Compound	Symmetry	Case	Method	Remark	Result
alpha-Al2O3	R-3c	Ga on Al's site next to interstitial Cu, charge +2, spin 1/2, about C1 symmetry, nucleus: O with 1 Cu at 1.91 Å and 4 Al at 1.91 to 2.09 Å, 1.91 Å from the atom with the most spin	HSE	-	¹⁷O isotropic hyperfine coupling constant -37.8 MHz; electron–nuclear dipolar coupling constant T for ¹⁷O (A∥ = A_iso + 2T) -16.3 MHz; e²qQ/h for ¹⁷O 2.56 MHz; asymmetry parameter η 0.76; N↑ − N↓ in the atom's Voronoi cell 0.085 electrons; atomic s spin population ρ_s (PAW sphere) 0.005 electrons
beta-Ga2O3	C2/m	Al on Ga's site next to Be on Ga's site, charge +1, spin 1, on the Ga site with 4 O at a mean 1.84 Å and the Ga site with 6 O at a mean 2.00 Å, about C1 symmetry, nucleus: O with 1 Be at 1.73 Å and 2 Ga at 1.93 to 2.13 Å, 2.67 Å from the atom with the most spin	HSE	-	¹⁷O isotropic hyperfine coupling constant -33.1 MHz; electron–nuclear dipolar coupling constant T for ¹⁷O (A∥ = A_iso + 2T) -57.8 MHz; e²qQ/h for ¹⁷O -10.1 MHz; asymmetry parameter η 0.21; N↑ − N↓ in the atom's Voronoi cell 0.745 electrons; atomic s spin population ρ_s (PAW sphere) 0.014 electrons
monoclinic ZrO₂	P2₁/c	H-Ta pair (Hᵢ–Ta(Zr)), charge -1, spin 1/2, about C1 symmetry, nucleus: O with 2 Zr at 2.02 to 2.11 Å, 1 Ta at 2.09 Å and 1 H at 2.15 Å, 2.09 Å from the atom with the most spin	PBEsol on HSE06 geometries	-	¹⁷O isotropic hyperfine coupling constant 2.08 MHz; electron–nuclear dipolar coupling constant T for ¹⁷O (A∥ = A_iso + 2T) -2.22 MHz; e²qQ/h for ¹⁷O -1.89 MHz; N↑ − N↓ in the atom's Voronoi cell 0.030 electrons
cubic Y₂O₃	-	Ni replacing Y (Ni(Y)), charge -2, spin 1/2, on the Y site with 6 O at a mean 2.28 Å, about C1 symmetry, nucleus: O with 1 Ni at 2.06 Å and 3 Y at 2.22 to 2.29 Å, 2.06 Å from the atom with the most spin	DD-PBE0 on HSE06 geometries	-	¹⁷O isotropic hyperfine coupling constant -22.8 MHz; electron–nuclear dipolar coupling constant T for ¹⁷O (A∥ = A_iso + 2T) -4.14 MHz; e²qQ/h for ¹⁷O -2.42 MHz; N↑ − N↓ in the atom's Voronoi cell 0.017 electrons
monoclinic HfO2	P21/c	La on Hf's site next to Nb on Hf's site, charge -1, spin 1/2, about C1 symmetry, nucleus: O with 1 Hf at 2.01 Å, 1 Nb at 2.02 Å and 1 La at 2.39 Å, 2.02 Å from the atom with the most spin	DD-PBE0 on HSE06 geometries	-	¹⁷O isotropic hyperfine coupling constant 3.21 MHz; electron–nuclear dipolar coupling constant T for ¹⁷O (A∥ = A_iso + 2T) -5.04 MHz; e²qQ/h for ¹⁷O -2.11 MHz; N↑ − N↓ in the atom's Voronoi cell 0.041 electrons
MgO	Fm-3m	Na on Mg's site, charge 0, spin 1/2, about Cs symmetry, nucleus: O with 5 Mg at 2.02 to 2.12 Å and 1 Na at 2.21 Å, 3.09 Å from the atom with the most spin, mean of 2 alike	DD-PBE0 on HSE06 geometries	HSE06, which gave the structure, may spread the hole too far; its structure isn't quite that of the measured centre	¹⁷O isotropic hyperfine coupling constant -2.26 MHz; electron–nuclear dipolar coupling constant T for ¹⁷O (A∥ = A_iso + 2T) -4.90 MHz; e²qQ/h for ¹⁷O 1.23 MHz; N↑ − N↓ in the atom's Voronoi cell 0.028 electrons
α-quartz SiO2	P3221	Al on Si's site next to interstitial Na, charge -1, spin 1/2, about C1 symmetry, nucleus: O with 2 Si at 1.59 to 1.71 Å, 1.71 Å from the atom with the most spin	r²SCAN on HSE06 geometries	this charge is never the stable one; in a test radical the isotropic part was over 25% off the all-electron value	¹⁷O isotropic hyperfine coupling constant -151 MHz; electron–nuclear dipolar coupling constant T for ¹⁷O (A∥ = A_iso + 2T) -14.9 MHz
HfZrO4	Pc	La on Zr's site next to Sc on Hf's site, polar orthorhombic phase, Hf and Zr in alternate (001) planes, charge -1, spin 1/2, about C1 symmetry, nucleus: O with 2 Zr at 2.04 to 2.17 Å and 1 Hf at 2.14 Å, 4.64 Å from the atom with the most spin	HSE	this charge is never the stable one	¹⁷O isotropic hyperfine coupling constant -2.36 MHz; electron–nuclear dipolar coupling constant T for ¹⁷O (A∥ = A_iso + 2T) -2.80 MHz; e²qQ/h for ¹⁷O 1.38 MHz; asymmetry parameter η 0.81; N↑ − N↓ in the atom's Voronoi cell 0.015 electrons; PAW-sphere p spin population of the atom 0.013 electrons
zircon-type HfSiO₄	-	Ti replacing Hf (Ti(Hf)), charge +1, spin 1/2, about C1 symmetry, nucleus: O with 1 Si at 1.61 Å and 2 Hf at 2.11 to 2.26 Å, 2.62 Å from the atom with the most spin	HSE	-	¹⁷O isotropic hyperfine coupling constant -1.61 MHz; electron–nuclear dipolar coupling constant T for ¹⁷O (A∥ = A_iso + 2T) -5.79 MHz; e²qQ/h for ¹⁷O -2.57 MHz; asymmetry parameter η 0.70; N↑ − N↓ in the atom's Voronoi cell 0.030 electrons; PAW-sphere p spin population of the atom 0.028 electrons
monoclinic InGaZnO₄	P2/m	Li-Al pair (Li(Zn)–Al(Zn)), Ga and Zn ordered in rows, charge +1, spin 1/2, about C1 symmetry, nucleus: O with 2 Ga at 1.85 to 2.12 Å and 2 Zn at 2.06 to 2.08 Å, 2.6 Å from the atom with the most spin	DD-PBE0 on HSE06 geometries	-	¹⁷O isotropic hyperfine coupling constant -9.44 MHz; electron–nuclear dipolar coupling constant T for ¹⁷O (A∥ = A_iso + 2T) -13.5 MHz; e²qQ/h for ¹⁷O -3.20 MHz; N↑ − N↓ in the atom's Voronoi cell 0.074 electrons
ZnO	-	Na-Ag pair (Na(Zn)–Ag(Zn)), charge -1, spin 1/2, about Cs symmetry, nucleus: O with 4 Zn at 1.96 to 1.98 Å, 4.9 Å from the atom with the most spin, mean of 2 alike	PBEsol on HSE06 geometries	sensitive to the k-mesh	¹⁷O isotropic hyperfine coupling constant -1.13 MHz; electron–nuclear dipolar coupling constant T for ¹⁷O (A∥ = A_iso + 2T) -1.72 MHz; e²qQ/h for ¹⁷O 0.49 MHz; N↑ − N↓ in the atom's Voronoi cell 0.009 electrons
rutile SnO2	P42/mnm	Ga on Sn's site next to interstitial H, charge +1, spin 1/2, about C1 symmetry, nucleus: O with 2 Sn at 2.18 Å, 1 Ga at 2.25 Å and 1 H at 2.45 Å, with the most spin	PBEsol on HSE06 geometries	-	¹⁷O isotropic hyperfine coupling constant -16.8 MHz; electron–nuclear dipolar coupling constant T for ¹⁷O (A∥ = A_iso + 2T) -63.8 MHz; e²qQ/h for ¹⁷O -2.92 MHz; N↑ − N↓ in the atom's Voronoi cell 0.451 electrons